Simulation summary

At the r²SCAN level, Ti3Co2In (P4/mmm, No. 123) shows an average Bader volume of Ti of 11.1 Å3, an average Bader volume of Co of 17.0 Å3 and an average Bader volume of In of 24.1 Å3.
According to r²SCAN, V10Ga6N (P-31m, No. 162) has a minimum vanadium–nitrogen bond distance d_min of 2.04 Å, a nearest-neighbour V–V distance of 2.43 Å and a minimum vanadium–gallium bond distance d_min of 2.52 Å.
According to r²SCAN, CdGeAsP (Cc, No. 9) has an occupied As 4s band center relative to the valence band maximum of -10.80 eV, a number of electrons in occupied 4p states per As atom of 3.9, an occupied As 4p band center relative to the valence band maximum of -2.67 eV, a number of electrons in occupied 3p states per P atom of 4.0 and an occupied P 3p band center relative to the valence band maximum of -3.02 eV.
According to r²SCAN, LiMoO2(AsO4) (Pna21) has an E_f of -1.9 eV/atom.
According to r²SCAN, CrB-type LuGa has a number of electrons in occupied 4p states per Ga atom of 2.4 and an occupied Ga 4p band centre relative to EF of -2.20 eV.
According to r²SCAN, Cs2Pd4U6S17 (P4/mnc) has an E_above_hull of 0.0 meV/atom, a cohesive energy of 4.95 eV/atom, a density of 6.23 g/cc and a ΔEf with SOC of -1.476 eV/atom.
At the r2SCAN+rVV10 level, Sn3Te2Se (Immm) shows an interband part of Im ε(ω) at a photon energy of 3 eV of 17 and an interband part of Im ε(ω) at a photon energy of 5 eV of 2.6.
According to r²SCAN, CaCoSi3 (I4mm) has a colour parameter L* of 77, an a* value of 2, a CIELAB b* of 2 and a CIE 1976 a,b chroma of 2.
At the r²SCAN level, InAs3O9 (Cc, No. 9) shows an average Bader volume of In of 11.6 Å3, an average Bader volume of As of 8.0 Å3 and an average Bader volume of O of 17.0 Å3.
At the r2SCAN+rVV10 level, RbAmPo2 (R-3m) shows an E_f of -1.2 eV/atom.
According to r²SCAN, Ta4W2Mo3 (P-3m1) has a minimum tungsten–molybdenum bond distance d_min of 2.69 Å and a minimum tantalum–molybdenum bond distance d_min of 2.75 Å.
At the HSE level, Bi2Rh2O7 (Fd-3m, No. 227) shows a largest absolute integrated magnetization in any Rh atomic sphere of 0.19 μB.
At the r2SCAN+rVV10 level, In6GaBi4 (P-6m2, No. 187) shows a C_abs/V of a small sphere in water (400–700 nm) of 7.6 μm²/μm³ and a C_abs/V of a small sphere in water (700–1350 nm) of 1.9 μm²/μm³.
At the r²SCAN level, Ca2MgCu3As4 (P-4m2, No. 115) shows an interband ε2 averaged over 800–2500 nm of 4.4.
According to r²SCAN, Na2NiSeS (Cmc21, No. 36) has an E_f of -0.9 eV/atom.
At the r2SCAN+U+rVV10 level, Na2SrVCl6 (R3, No. 146) shows a minimum vanadium–chlorine bond distance d_min of 2.52 Å, a minimum sodium–chlorine bond distance d_min of 2.69 Å and a minimum strontium–chlorine bond distance d_min of 2.83 Å.
According to r²SCAN, CaRh6Bi4 (P-6m2) has a C_abs/V of a small sphere in water (400–700 nm) of 16 μm²/μm³ and a C_abs/V of a small sphere in water (700–1350 nm) of 4.8 μm²/μm³.
According to r²SCAN, MgNiRuSn (F-43m, No. 216) has an unscreened plasma energy of the conduction electrons of 4.52 eV, an energy of the lowest-lying plasmon of 17.95 eV, a negative of the ratio of the real to the imaginary part of the permittivity at 633 nm of 0.20, a solar absorptance αs (opaque) of 45 %, a light transmittance τv of a 10 nm layer of 34 % and an interband ε2 averaged over 800–2500 nm of 28.
At the HSE level, Ni5SnGe (P4/mmm) shows a computed Eg of 0.0 eV.
According to r²SCAN, Mn3Zn22 (C2/m, No. 12) has a Mn 3d projected DOS at the Fermi level (states/eV per Mn atom) of 0.73 and a Zn 3d projected DOS at the Fermi level (states/eV per Zn atom) of 0.007.
At the r2SCAN+rVV10 level, Sb-121 Mossbauer data on Rb2Ba3Cu2Sb2S10 (C2/m, No. 12) shows a Sb Mössbauer shift δ (w.r.t. InSb) of -2.39 mm/s, a Sb quadrupole coupling constant of 11.94 mm/s, a principal component of the electric field gradient at the antimony site of -27.2 ×10²¹ V/m² and an EFG asymmetry parameter η at the Sb site of 0.05.
At the r²SCAN level, mu-W6Fe7 shows an avg. Bader charge (W) of 0.19 e and an avg. Bader charge (Fe) of -0.17 e.
According to r²SCAN, Hf5S8 (C2/m, No. 12) has an interband part of Im ε(ω) at a photon energy of 0.5 eV of 17, an interband part of Im ε(ω) at a photon energy of 0.75 eV of 16, an interband part of Im ε(ω) at a photon energy of 1 eV of 12, an interband part of Im ε(ω) at a photon energy of 1.25 eV of 13, an interband part of Im ε(ω) at a photon energy of 1.5 eV of 9.5 and an interband part of Im ε(ω) at a photon energy of 2 eV of 3.7.
According to r2SCAN+U+rVV10, iron diiodide (FeI2) (C2/m, No. 12) has an elastic constant C11 of 61.4 GPa, an elastic constant C12 of 19.0 GPa, an elastic constant C13 of 7.3 GPa, an elastic constant C22 of 54.4 GPa, an elastic constant C23 of 8.0 GPa and an elastic constant C33 of 24.3 GPa.